- tetragonal BeNaP (P4/nmm, tetragonal): r2SCAN+rVV10 volume 15.6 Å³/atom